DFT results

LDA run on HgZn4STe4 in Imm2, No. 44, (100) slab, film thickness 8.5 Å finished: E_vac − E_CBM = 3.77 eV
TM run on MgHgTe2 in P3m1, No. 156, (11-20) slab, film thickness 6.9 Å finished: E_vac − E_CBM = 3.55 eV
r²SCAN+rVV10 run on HfZrSnSe6 in R3, No. 146, 2D sheet, 1 monolayer finished: E_vac − E_CBM = 5.70 eV
r²SCAN run on SiP, sheet finished: E_vac − E_CBM = 4.50 eV
HSE run on ScGaAl2O6 in P-3m1, No. 164, (10-10) slab, film thickness 5.4 Å finished: E_vac − E_CBM = 3.57 eV
HSE run on CuMoO4-III, (010) slab, film thickness 4.8 Å (remark: not the ground state) finished: E_vac − E_CBM = 5.24 eV
r²SCAN run on Ti2SnO6 in P-31m, No. 162, (10-10) slab, film thickness 13.0 Å finished: E_vac − E_CBM = 4.69 eV
rev-vdW-DF2 run on Rb2KRhCl6 in P-3m1, No. 164, (11-20) slab, film thickness 10.5 Å finished: E_vac − E_CBM = 4.47 eV
r²SCAN run on Cd3HgTe4 in P3m1, (11-20) surface, 6.9 Å film finished: E_vac − E_CBM = 3.67 eV
HSE run on V3S4 in C2/m, No. 12, (010) slab, film thickness 6.4 Å (remark: not the ground state) finished: E_vac − E_CBM = 4.63 eV
HSE run on Fr2NiCl6 in Fm-3m, No. 225, (110) slab, film thickness 14.5 Å finished: E_vac − E_CBM = 5.52 eV
r²SCAN run on Li9BiSb2 in Immm, No. 71, (001) slab, film thickness 13.9 Å finished: E_vac − E_CBM = 2.63 eV
r²SCAN run on MoSSe, P_Se in a sheet, 1 out of 12 finished: E_vac − E_CBM = 5.43 eV
GGA-PBEsol run on In3Al2Sb5 in R3m, (11-20) surface, 4.5 Å film finished: E_vac − E_CBM = 3.78 eV
r²SCAN+D3(BJ)-ATM run on RbSbO2 in C2/c, No. 15, (001) slab, film thickness 7.0 Å finished: E_vac − E_CBM = 2.04 eV
r²SCAN run on Y2Ti2O5S2 in I4/mmm, No. 139, (101) slab, film thickness 7.4 Å finished: E_vac − E_CBM = 3.62 eV